DFT results

According to PBEsol, Sr2Mn4Si3Ge (Amm2) has a net magnetic moment of 0.77 μB/atom.
According to HLE17, aluminum nitride (AlN) (#136) has a calculated band gap of 4.63 eV. Experiment gives AlN (adamantine, P63mc) a band gap of 6.2 eV (300 K).
According to PET-MAD-S 1.6 (machine-learned potential), CaMg2CdSe4 (I4/mmm) has a shear modulus (Hill average) of 37.08 GPa, a Young's modulus (Hill average) of 92.88 GPa, an elastic constant C11 of 117.1 GPa, an elastic constant C12 of 30.34 GPa, an elastic constant C13 of 36.18 GPa and an elastic constant C33 of 123.6 GPa.
At the r²SCAN+D3(BJ) level, a sheet of HfZr2STe5 (#8) (1 layer) shows a cleavage energy of 0.34 J/m2.
According to r2SCAN, a Ta3Al(001) slab (#63) (4.7 Å film) has a density of states within about 0.2 eV of the Fermi level of 1.130 states/eV per atom.
At the r2SCAN level, Co incorporated on the Ir sublattice in Ca3Ir4Si4 (#121) (1 in 12) shows a substitution energy of 1.21 eV.
According to HSE06, a LaRuIn(10-10) slab (#189) (6.4 Å film) has a density of states within about 0.2 eV of the Fermi level of 0.298 states/eV per atom.
At the r2SCAN level, a neutral Sn monovacancy (next to 3 Ag, 3 Pd and 6 Sn) in PdAg5Sn2 (#156) (32-atom cell, from the pure elements) (remark: doubtful: it includes the strain energy of another functional's geometry) shows a formation energy of -0.21 eV.
At the N12-SX level, the (010) surface of Mg2CdSe3 (Cc) (12.7 Å film) (remark: doubtful: it includes the strain energy of another functional's geometry) shows a surface energy of 0.39 J/m2.
At the LDA level, Ge incorporated on the C sublattice (site 3 of 8) in Ta3Si5C8 (#156) (12.5% Ge) shows a density of states within about 0.4 eV of the Fermi level of 0.330 states/eV per atom.
According to HSEsol, Ni incorporated on the Al sublattice (11-fold site) in delta-Pd2Al3 (#164) (1 in 27) has a density of states within about 0.4 eV of the Fermi level of 0.222 states/eV per atom.
According to r²SCAN+D3(BJ)-ATM, a PtCuAl4(100) slab (#12) (6.7 Å film) has a density of states within about 0.2 eV of the Fermi level of 0.566 states/eV per atom.
At the r2SCAN level, Rh3CoAl4 (#123) shows a net magnetic moment of 0.06 μB/atom.
According to r2SCAN, a neutral Ta monovacancy in TiTaAl2 (#123) (32-atom cell) has a mean outward shift of the defect site's first shell of neighbours of -0.012 Å and a largest shift of a host atom of 0.018 Å.
According to MS2, Pt substituting for W in WAs2 (C2/m) (16.7% Pt) has a density of states within about 0.4 eV of the Fermi level of 0.414 states/eV per atom.
At the r2SCAN level, a neutral Sc-on-Ga antisite defect (next to 5 Ga, 5 Ni and 2 Sc) in ScNi5Ga7 (#5) (26-atom cell) shows a mean outward shift of the defect site's first shell of neighbours of 0.056 Å and a largest shift of a host atom of 0.177 Å.